Calculated properties

Na3Cd2SbO6 (C2/m), at 300 K / DFT (r2SCAN) / phonon frequency below which 50% of the heat is carried: 53 cm⁻¹ / phonon frequency below which 90% of the heat is carried: 144 cm⁻¹
As4 Cd1 Ga4 S1 (R3m, no. 160), at a temperature of 600 K / DFT (r2SCAN) / phonon frequency below which 50% of the heat is carried: 57 cm⁻¹ / phonon frequency below which 90% of the heat is carried: 126 cm⁻¹
AGGS (I-4, no. 82), at a temperature of 600 K / DFT (r2SCAN) / phonon frequency below which 50% of the heat is carried: 30 cm⁻¹ / phonon frequency below which 90% of the heat is carried: 95 cm⁻¹
As2 Ba1 Zn2 (Fddd, no. 70), at a temperature of 300 K / r2SCAN+rVV10 / phonon frequency below which 50% of the heat is carried: 34 cm⁻¹ / phonon frequency below which 90% of the heat is carried: 99 cm⁻¹
S4 Si1 Zn2 (I-42m, no. 121), at a temperature of 600 K / DFT (r2SCAN) / phonon frequency below which 50% of the heat is carried: 48 cm⁻¹ / phonon frequency below which 90% of the heat is carried: 79 cm⁻¹
Ta3Si (P42/n), at 600 K / DFT (r2SCAN) / phonon frequency below which 50% of the heat is carried: 62 cm⁻¹ / phonon frequency below which 90% of the heat is carried: 126 cm⁻¹
Ba1 Bi2 Mg2 (P-3m1, no. 164), at a temperature of 300 K / r2SCAN+rVV10 / phonon frequency below which 50% of the heat is carried: 50 cm⁻¹ / phonon frequency below which 90% of the heat is carried: 74 cm⁻¹
Ba1 Lu2 O4 (Fd-3m, no. 227), at a temperature of 600 K / DFT (r2SCAN) / phonon frequency below which 50% of the heat is carried: 42 cm⁻¹ / phonon frequency below which 90% of the heat is carried: 119 cm⁻¹
Fe4 Si3 Ti1 (P4/mmm, no. 123), at a temperature of 600 K / DFT (r2SCAN) / phonon frequency below which 50% of the heat is carried: 208 cm⁻¹ / phonon frequency below which 90% of the heat is carried: 325 cm⁻¹
platinum digermanide (Pnnm, no. 58), at a temperature of 300 K / DFT (r2SCAN) / phonon frequency below which 50% of the heat is carried: 51 cm⁻¹ / phonon frequency below which 90% of the heat is carried: 108 cm⁻¹
yttrium orthovanadate (I41/amd, no. 141), at a temperature of 300 K / DFT (r2SCAN) / phonon frequency below which 50% of the heat is carried: 81 cm⁻¹ / phonon frequency below which 90% of the heat is carried: 203 cm⁻¹
N8 Ta1 Ti7 (Fm-3m, no. 225), at a temperature of 300 K / DFT (r2SCAN) / phonon frequency below which 50% of the heat is carried: 117 cm⁻¹ / phonon frequency below which 90% of the heat is carried: 218 cm⁻¹
barium thioaluminate (P4/nbm, no. 125), at a temperature of 600 K / r2SCAN+rVV10 / phonon frequency below which 50% of the heat is carried: 118 cm⁻¹ / phonon frequency below which 90% of the heat is carried: 266 cm⁻¹
Gd7 Lu1 O12 (I212121, no. 24), at a temperature of 300 K / DFT (r2SCAN) / phonon frequency below which 50% of the heat is carried: 46 cm⁻¹ / phonon frequency below which 90% of the heat is carried: 105 cm⁻¹
PdZrF6 (P-31c), at 300 K / DFT (r2SCAN) / phonon frequency below which 50% of the heat is carried: 44 cm⁻¹ / phonon frequency below which 90% of the heat is carried: 122 cm⁻¹
lithia (Fm-3m, no. 225), at a temperature of 300 K / DFT (r2SCAN) / phonon frequency below which 50% of the heat is carried: 231 cm⁻¹ / phonon frequency below which 90% of the heat is carried: 430 cm⁻¹
Mg14NiCoO16 (Pmmm), at 300 K / r2SCAN+U / phonon frequency below which 50% of the heat is carried: 94 cm⁻¹ / phonon frequency below which 90% of the heat is carried: 323 cm⁻¹
Ca1 Ge2 O10 Sr1 Ti2 (P21, no. 4), at a temperature of 300 K / DFT (r2SCAN) / phonon frequency below which 50% of the heat is carried: 65 cm⁻¹ / phonon frequency below which 90% of the heat is carried: 324 cm⁻¹
melilite-type Ba2ZnGe2OS6, at a temperature of 300 K / DFT (r2SCAN) / phonon frequency below which 50% of the heat is carried: 31 cm⁻¹ / phonon frequency below which 90% of the heat is carried: 79 cm⁻¹
Co1 O4 Te1 (P21/c, no. 14), at a temperature of 300 K / r2SCAN+U / phonon frequency below which 50% of the heat is carried: 90 cm⁻¹ / phonon frequency below which 90% of the heat is carried: 197 cm⁻¹
Al1 Ca3 P3 (Pnma, no. 62), at a temperature of 600 K / DFT (r2SCAN) / phonon frequency below which 50% of the heat is carried: 73 cm⁻¹ / phonon frequency below which 90% of the heat is carried: 197 cm⁻¹
BaSiP2 (C2/c), at 300 K / r2SCAN+rVV10 / phonon frequency below which 50% of the heat is carried: 39 cm⁻¹ / phonon frequency below which 90% of the heat is carried: 348 cm⁻¹
Al1 Au1 Se2 (Ibam, no. 72), at a temperature of 300 K / r2SCAN+rVV10 / phonon frequency below which 50% of the heat is carried: 34 cm⁻¹ / phonon frequency below which 90% of the heat is carried: 147 cm⁻¹
molybdenum ditelluride (P21/m, no. 11), at a temperature of 600 K / r2SCAN+rVV10 / phonon frequency below which 50% of the heat is carried: 44 cm⁻¹ / phonon frequency below which 90% of the heat is carried: 89 cm⁻¹
Mo1 Na2 O6 Se1 (P213, no. 198), at a temperature of 300 K / DFT (r2SCAN) / phonon frequency below which 50% of the heat is carried: 35 cm⁻¹ / phonon frequency below which 90% of the heat is carried: 96 cm⁻¹
Mg3 O11 Ta6 (P-3m1, no. 164), at a temperature of 600 K / DFT (r2SCAN) / phonon frequency below which 50% of the heat is carried: 57 cm⁻¹ / phonon frequency below which 90% of the heat is carried: 138 cm⁻¹
Ba2 O7 Si2 Zn1 (C2/c, no. 15), at a temperature of 600 K / DFT (r2SCAN) / phonon frequency below which 50% of the heat is carried: 49 cm⁻¹ / phonon frequency below which 90% of the heat is carried: 218 cm⁻¹
Na2Pd3O4 (Immm), at 600 K / DFT (r2SCAN) / phonon frequency below which 50% of the heat is carried: 93 cm⁻¹ / phonon frequency below which 90% of the heat is carried: 179 cm⁻¹
Ca2Zr3O8 (C2/m), at 600 K / DFT (r2SCAN) / phonon frequency below which 50% of the heat is carried: 69 cm⁻¹ / phonon frequency below which 90% of the heat is carried: 210 cm⁻¹
O6 Sr1 Te1 V1 (P-31c, no. 163), at a temperature of 300 K / DFT (r2SCAN) / phonon frequency below which 50% of the heat is carried: 62 cm⁻¹ / phonon frequency below which 90% of the heat is carried: 181 cm⁻¹
Fe1 Mg1 O12 P4 (C2/c, no. 15), at a temperature of 600 K / r2SCAN+U / phonon frequency below which 50% of the heat is carried: 68 cm⁻¹ / phonon frequency below which 90% of the heat is carried: 504 cm⁻¹
α-lithium orthoborate, at a temperature of 600 K / DFT (r2SCAN) / phonon frequency below which 50% of the heat is carried: 88 cm⁻¹ / phonon frequency below which 90% of the heat is carried: 257 cm⁻¹